Simulation summary

| Crystal | Space group | Case | Functional | Remark | Result |
|---|---|---|---|---|---|
| gallium monoarsenide | F-43m, cubic | substitutional C on the As site at the Ga-core 30° Shockley partial, Burgers vector 1/6⟨112⟩, line along ⟨110⟩, glide plane (111), core structure: glide set, with its core atoms paired along the line, one defect per 16.0 Å of line | r2SCAN | this method missed its lab check in Si; includes the potential of a charged line, which depends on the cell | binding energy to the dislocation (positive = attractive) for a mid-gap Fermi level, charge state +1 at the core and -1 in the bulk 0.23 eV; segregation energy to the dislocation for charge state -1, sign chosen so that positive means attraction 0.16 eV |
| iridium | Fm-3m, cubic | substitutional Pt (Ir site) at the 1/2⟨110⟩ dislocation of 60° character, Burgers vector 1/2⟨110⟩, line along ⟨110⟩, glide plane (111), one defect per 8.1 Å of line | PBEsol | the same calculation in r2SCAN missed its lab check in other metals | E_b to the dislocation, positive if attractive 0.30 eV |
| elemental silicon | Fd-3m, cubic | Au_Si at the extrinsic Frank partial, Burgers vector 1/3⟨111⟩, line along ⟨110⟩, fault plane (111), core structure: 5/7 ring, with every atom fourfold, one defect per 15.4 Å of line | r2SCAN | this method missed its lab check | binding energy to the dislocation (positive = attractive) for a mid-gap Fermi level, charge state -1 at the core and 0 in the bulk 2.02 eV; segregation energy to the dislocation for charge state -1, sign chosen so that positive means attraction 2.13 eV |
| elemental iron | Im-3m, cubic | interstitial carbon atom at the 1/2⟨111⟩ screw dislocation, Burgers vector 1/2⟨111⟩, line along ⟨111⟩, one defect per 7.4 Å of line | RPBE | the same calculation in r2SCAN missed its lab check; functionals differ widely in iron | E_b to the dislocation, positive if attractive 0.57 eV |
| germanium | Fd-3m, cubic | Cu on an interstitial site at the Shockley partial with a 90° angle between Burgers vector and dislocation line, Burgers vector 1/6⟨112⟩, line along ⟨110⟩, glide plane (111), core structure: glide set, with the double-period reconstruction, one defect per 16.1 Å of line | r2SCAN | this method missed its lab check in Si | binding energy to the dislocation (positive = attractive) for a mid-gap Fermi level, charge state -1 at the core and +1 in the bulk 0.49 eV; segregation energy to the dislocation for charge state +1, sign chosen so that positive means attraction 0.46 eV |
| GaN | P63mc | interstitial Mg at the threading screw (c-type) dislocation, Burgers vector [0001], line along [0001], lowest core structure found, one defect per 10.4 Å of line | r2SCAN | this method missed its lab check in Si; the core shifts or is rebuilt, so it depends on the defects' spacing | E_b to the dislocation (E_b > 0 attractive), E_F − E_VBM = 1.02 eV 2.20 eV; E_b to the dislocation (E_b > 0 attractive), E_F − E_VBM = 2.25 eV 4.77 eV |
| aluminium | Fm-3m, cubic | substitutional V (Al site) at the 1/2⟨110⟩ dislocation of edge character, Burgers vector 1/2⟨110⟩, line along ⟨112⟩, glide plane (111), one defect per 9.8 Å of line | r2SCAN on PBEsol geometries | this method missed its lab check; only the best place tried, as it's hardly bound or is repelled | E_b to the dislocation, positive if attractive -0.01 eV |
| Cu | Fm-3m | Zn on Cu's site at the 1/2⟨110⟩ edge dislocation, Burgers vector 1/2⟨110⟩, line along ⟨112⟩, glide plane (111), one defect per 8.7 Å of line | PBEsol | the same calculation in r2SCAN missed its lab check | E_b to the dislocation, positive if attractive 0.09 eV |
| elemental tantalum | Im-3m, cubic | substitutional Bi (Ta site) at the 1/2⟨111⟩ dislocation of edge character, Burgers vector 1/2⟨111⟩, line along ⟨112⟩, glide plane (110), one defect per 8.0 Å of line | PBEsol | the same calculation in r2SCAN missed its lab check | E_b to the dislocation, positive if attractive 0.51 eV |
| indium monophosphide | F-43m, cubic | Ge substituting for P at the P core of a 30° Shockley partial, Burgers vector 1/6⟨112⟩, line along ⟨110⟩, glide plane (111), core structure: glide set, with its core atoms paired along the line, one defect per 16.7 Å of line | dielectric-dependent r2SCAN hybrid on r2SCAN geometries | the same calculation in r2SCAN missed its lab check in Si; includes the potential of a charged line, which depends on the cell | segregation energy to the dislocation for charge state -1, sign chosen so that positive means attraction 0.65 eV |
| aluminium nitride | P6_3mc, hexagonal | Ga substituting for Al at an a-type threading edge dislocation (TED), Burgers vector 1/3⟨11-20⟩, line along [0001], glide plane (1-100), core structure: 4 ring, one defect per 10.0 Å of line | r2SCAN | this method missed its lab check in Si; the clean core has a lower form, which was corrected for; the core shifts or is rebuilt, so it depends on the defects' spacing | segregation energy to the dislocation for charge state 0, sign chosen so that positive means attraction 0.41 eV |
| elemental rhodium | Fm-3m, cubic | helium interstitial at the 60-degree dislocation with a 1/2⟨110⟩ Burgers vector, Burgers vector 1/2⟨110⟩, line along ⟨110⟩, glide plane (111), one defect per 8.0 Å of line | r2SCAN on PBEsol geometries | this method missed its lab check in other metals | E_b to the dislocation, positive if attractive 1.70 eV |
| molybdenum | Im-3m, cubic | substitutional Zn (Mo site) at the 1/2⟨111⟩ dislocation of edge character, Burgers vector 1/2⟨111⟩, line along ⟨112⟩, glide plane (110), one defect per 7.7 Å of line | RPBE on PBEsol geometries | the same calculation in r2SCAN missed its lab check in other metals | E_b to the dislocation, positive if attractive 0.70 eV |
| elemental ruthenium | P6_3/mmc, hexagonal | Pt_Ru at a basal <a>-type edge dislocation, Burgers vector 1/3⟨11-20⟩, line along ⟨1-100⟩, glide plane (0001), one defect per 9.3 Å of line | r2SCAN on PBEsol geometries | this method missed its lab check in other metals | E_b to the dislocation, positive if attractive 0.73 eV |
| nickel | Fm-3m, cubic | substitutional Cu (Ni site) at the 1/2⟨110⟩ dislocation of edge character, Burgers vector 1/2⟨110⟩, line along ⟨112⟩, glide plane (111), one defect per 8.7 Å of line | RPBE | the same calculation in r2SCAN missed its lab check | E_b to the dislocation, positive if attractive 0.11 eV |
| carborundum | F-43m, cubic | Si vacancy at the Si-core Lomer dislocation, Burgers vector 1/2⟨110⟩, line along ⟨110⟩, glide plane (001), core structure: 5/7 ring, one defect per 12.3 Å of line | HSE06 on r2SCAN geometries | the same calculation in r2SCAN missed its lab check in Si; the crystal between the cell's cores is strongly sheared; a neighbour fills the vacancy at the core or in the bulk | E_b to the dislocation (E_b > 0 attractive), E_F − E_VBM = 0.34 eV 2.89 eV; E_b to the dislocation (E_b > 0 attractive), E_F − E_VBM = 2.18 eV 3.57 eV |
| columbium | Im-3m, cubic | 1/2⟨111⟩ edge dislocation with an H interstitial, Burgers vector 1/2⟨111⟩, line along ⟨112⟩, glide plane (110), one defect per 8.0 Å of line | RPBE on PBEsol geometries | the same calculation in r2SCAN missed its lab check in other metals | E_b to the dislocation, positive if attractive 0.16 eV |
| gallium monophosphide | F-43m, cubic | substitutional Ge on the P site at a perfect screw dislocation, Burgers vector 1/2⟨110⟩, line along ⟨110⟩, core structure: glide set, reconstructed with a double period, one defect per 15.4 Å of line | HSE06 on r2SCAN geometries | the same calculation in r2SCAN missed its lab check in Si | segregation energy to the dislocation for charge state -1, sign chosen so that positive means attraction 0.73 eV |
| wolfram | Im-3m, cubic | S in an interstitial site at the mixed dislocation with b = (1/2)⟨111⟩ and a 71° angle between line and Burgers vector, Burgers vector 1/2⟨111⟩, line along ⟨111⟩, glide plane (110), one defect per 8.2 Å of line | PBEsol | the same calculation in r2SCAN missed its lab check | E_b to the dislocation, positive if attractive 6.20 eV |